r2SCAN run on ThMo2Si2C [P4/mmm, #123] finished: volume = 16.0 Å³/atom
r2SCAN run on MnAgZn2 [P4/mmm, #123] finished: volume = 15.0 Å³/atom